DFT results

Formula	Space group	System	Method	Remark	Phonon thermal conductivity (κ_ph) [W/(m K)]	Lattice thermal conductivity without isotope scattering [W/(m K)]	Polycrystalline lattice thermal conductivity (100 nm grain size) [W/(m K)]	Thermal diffusivity due to phonons [mm²/s]	Constant-volume volumetric heat capacity ρc_v [MJ/(m³ K)]	Heat-capacity-weighted anharmonic phonon linewidth as a percentage of frequency
Y4SnTe4	C2/m	absolute temperature 300 K	r²SCAN+rVV10	metallic, and in good metals electrons carry most of the heat; the lattice part leaves out scattering by electrons, so may be too high	4.6	4.7	2.9	3.7	1.24	0.74